PtAg3 [Pm-3m, cubic], neutral Pt vacancy defect (Vac_Pt), Pt-rich growth conditions / DFT (r2SCAN) / unrelaxed formation energy 0.84 eV / change of net moment 0.0 μB
triclinic copper tungstate (001), top layer O, then CuO / DFT (r2SCAN) / empty surface states below conduction bottom 0.27 eV / tensile surface stress averaged over directions 1.3 N/m
Mg3WN4 [Pmn21, orthorhombic], W interstitial (W_i) / r2SCAN with HSE06 band edges / unpaired electrons (charge -1) 1
ordered Mg0.5Zn0.5Se0.5S0.5 (10-14) [R3m, rhombohedral], top layer Mg, then SeS, from the bulk band edges / DFT (r2SCAN) / electron affinity 3.12 eV
Si (silicon), He_i diffusion, net charge 0 / DFT (r2SCAN) / migration barrier (in all three dimensions) 0.75 eV
IrO2 (iridium oxide) [P42/mnm, tetragonal], dilute Cu impurity / DFT (r2SCAN) (remark: it replaces Ir; with a chemical potential of -0.65 eV for the replaced atom) / heat of solution from its element 0.36 eV
KBi2CuS4 [Cmc21, orthorhombic], Fe incorporated on the Cu sublattice (Fe_Cu), in the growth environment that most promotes this defect / r2SCAN with HSE06 band edges (remark: further charges may be stable) / formation energy with Fermi level in mid gap 0.61 eV
Mg2TiO4 (magnesium orthotitanate) [P4122, tetragonal], interstitial H atom (H_i) / hybrid DFT (HSE06) / transition level above valence band (+1/0) 4.20 eV / transition level below conduction band (+1/0) 1.03 eV / transition level above valence band (0/-1) 5.15 eV / transition level below conduction band (0/-1) 0.08 eV